crystal & symmetry & case & method & remark & surface energy σ [J/m2] & observed \\
\hline
CuAgSb(100) surface & I4/mmm & film thickness 8.3 Å & MACE-MPA-0 (machine-learned potential) & - & 0.62 & - \\
TaAl & P63/mmc & (10-10) surface, 12.6 Å film & TM & doubtful: it includes the strain energy of another functional's geometry & 2.34 & - \\
Ti2MoGa2 & P4/mbm & (100) surface, 13.5 Å film & PBEsol & - & 2.43 & - \\
PdIrRu(11$\bar{2}$0) surface & P3m1 & film thickness 8.1 Å & r²SCAN & - & 2.68 & - \\
LaAuO & R-3m & (11-20) surface, 6.1 Å film & SCAN+rVV10 & doubtful: it includes the strain energy of another functional's geometry & 0.90 & - \\
ZnCaBaP$_2$(100) surface & Cmc2$_1$ & film thickness 6.3 Å & optB88-vdW & doubtful: it includes the strain energy of another functional's geometry & 1.00 & - \\
NiPd$_2$Pt$_2$Fe$_5$(110) surface & P4mm & film thickness 5.6 Å & PBEsol & - & 2.37 & - \\
FeSc$_6$Se$_2$(10$\bar{1}$0) surface & P$\bar{6}$2m & film thickness 6.3 Å & PBEsol & - & 0.91 & - \\
CoFe$_5$Mn$_2$(11$\bar{2}$0) surface & P3m1 & film thickness 6.1 Å & PBEsol & doubtful & 3.44 & - \\
CuSnBiTe3 & P21/m & (100) surface, 9.0 Å film & HSE06 & doubtful: it includes the strain energy of another functional's geometry & 0.22 & - \\
Sn$_4$Ir$_3$(10$\bar{1}$1) surface & R$\bar{3}$m & film thickness 3.6 Å & optPBE-vdW & doubtful: it includes the strain energy of another functional's geometry & 1.05 & - \\
CaSrSi$_4$(100) surface & I$\bar{4}$m2 & film thickness 10.8 Å & MACE-MPA-0 (machine-learned potential) & - & 0.74 & - \\
rutile-type silicon(IV) oxide(101) surface & - & film thickness 9.0 Å & non-SCC DFTB (tight binding) & - & 1.93 & SiO2 (phase not stated): mean surface energy 0.307 J/m² (silica) \\
Hf$_2$N$_2$Se(100) surface & Immm & film thickness 7.1 Å & SevenNet-l3i5 (machine-learned potential) & - & 1.29 & - \\
CrB-type scandium monosilicide(100) surface & - & film thickness 9.9 Å & r²SCAN & - & 1.96 & - \\
lutetium digermanate (Lu$_2$Ge$_2$O$_7$) & C2/m & (110) slab, film thickness 5.4 Å & r2SCAN+D3(BJ) & - & 1.31 & - \\